Calculated properties

a mean-field microkinetic model on RPBE//rev-vdW-DF2 (worse than guessing on published processes) gives ruthenium thermal ALD on the Ru(0001) surface by alternating RuH2(PF3)4 and NH3 pulses (doses: 10 Pa for 2 s then 100 Pa for 10 s, with 5 s purges) (remark: this model missed its lab check; no growth of Ru; that may be false, as this functional puts deposition too far uphill) a net Ru growth per cycle (100 °C) of 0.00 atoms/nm², a net Ru growth per cycle (200 °C) of 0.00 atoms/nm², a net Ru growth per cycle (300 °C) of 0.00 atoms/nm² and a net Ru growth per cycle (400 °C) of 0.00 atoms/nm².

a mean-field microkinetic model on RPBE//rev-vdW-DF2 (worse than guessing on published processes) gives thermal ALD of RuSi with Ru(CO)5 as the first precursor and SiH3Cl as the co-reactant on the Ru/Si-terminated (110) face of CsCl-structured RuSi (doses: 10 Pa for 2 s then 100 Pa for 10 s, with 5 s purges) (remark: this model missed its lab check; growth from the precursor alone may be false; the model has no sink for the precursor's carbon, so any that stays limits growth; saturation is unsure, as dense layers rebuild the surface; unlimited, CVD-like growth from an endless supply of gas, off the film's composition) a net Ru growth per cycle (200 °C) of 170 atoms/nm², a net Si growth per cycle (200 °C) of 12 atoms/nm², a net Ru growth per cycle (300 °C) of 1300 atoms/nm², a net Si growth per cycle (300 °C) of 1900 atoms/nm², a net Ru growth per cycle (400 °C) of 560 atoms/nm² and a net Si growth per cycle (400 °C) of 830 atoms/nm².